Q: What does r²SCAN give for substitutional S on the Se site (S_{Se}) in Au₃VSe₄ in P4̄3m (on 1 of 16 sublattice sites)?
A: The substitution energy is -0.12 eV.

Task: estimate the r²SCAN result for a nanosheet of Pt₂SSe₂Te in P2₁ (4-layer slab).
Answer: hole mass (harmonic mean over directions) 0.816 m_e

Task: estimate the SevenNet-l3i5 (machine-learned potential) result for GaO in Immm (remark: doubtful: it relaxed to a cell whose proportions differ from the given one's by over 8%).
Answer: formation energy -1.40 eV/atom

Task: estimate the r2SCAN+D3(BJ) result for Mg3CdSn2O6 in Pm.
Answer: calculated widest gap near the Fermi level 1.685 eV and calculated gap between filled and empty levels 1.685 eV

Task: estimate the TASK result for substitutional S on the Cl site (SCl) in ReCl₂Br₂ in Immm (on 1 of 12 sublattice sites).
Answer: calculated gap between filled and empty levels 0.296 eV

Q: What does LDA give for substitutional Pd on the Al site (Pd_{Al}) in V₂AlC MAX phase in P6₃/mmc (on 1 of 8 sublattice sites)?
A: The density of states within about 0.4 eV of the Fermi level is 0.601 states/eV per atom.

Task: estimate the PET-OMAD-S (machine-learned potential) result for Pb₁₀TeSSe₈ in P1̄.
Answer: formation energy -0.51 eV/atom

Task: estimate the r²SCAN result for Sc₂GaAlN₄(010) surface in C2/m (slab thickness = 4.6 Å).
Answer: electron affinity 3.03 eV

Task: estimate the AM05 result for neutral antisite Ba on the Ga sublattice (BaGa) in Ba₂GaAl₄Si₃ in P4̄m2 (pure-element reservoirs, 40-atom supercell) (remark: doubtful: it includes the strain energy of another functional's geometry).
Answer: formation energy 3.03 eV

Task: estimate the GGA-PBEsol result for MnRu₃ in Pmmn.
Answer: formation energy -0.01 eV/atom

Task: estimate the MS-PBEl result for a neutral Y vacancy defect (VY) (site 1 of 2) in Y₆InTe₅ in C2/m (pure-element reservoirs, 36-atom supercell) (remark: doubtful: it includes the strain energy of another functional's geometry).
Answer: formation energy 1.17 eV

Q: What does MACE-MPA-0 (machine-learned potential) give for Ba₃IrO₆(010) surface in C2/m (slab thickness = 9.0 Å) (remark: not the ground state; doubtful: the cells may differ in a second way, such as a distortion that only some of them made, so their differences needn't come from the stated change)?
A: The surface energy is 0.80 J/m2.